First-principles data

Calculations on orthorhombic Li2MgI4 (Cmmm, #65) with DFT (PBEsol) yield a ΔHf of -1.35 eV atom⁻¹.
Calculations on ZrAuGa (P-6m2) with DFT (PBEsol) yield a mean atomic volume of 18.1 Å^3/atom.
Calculations on orthorhombic WSe2F2 (Cmcm, #63) with rev-vdW-DF2 (remark: doubtful: two programs disagree under rev-vdW-DF2) yield a mean atomic volume of 22.7 Å^3/atom.
Calculations on CoNi12Au3 (P4/mmm) (on the lattice of CoNi12Cu3) with HSE06 hybrid DFT (remark: doubtful: the cell isn't fully relaxed) yield a density of states within about 0.4 eV of the Fermi energy of 0.365 states/eV per atom, an electron spin polarization in an energy window around EF of -46.51 % and a maximum local spin moment of 2.234 μ_B.